Calculations on monoclinic ordered Sc₀.₅Al₀.₅N in C2/m, monoclinic with r2SCAN yield a minimum first-shell distance around Sc of 2.135 Å and a first-shell Sc bond distance (max.) of 2.268 Å.